First-principles data

[DFT-PBEsol] tetragonal RhY2Si2 [P4/mbm, #127]: E_form = -1.0 eV atom⁻¹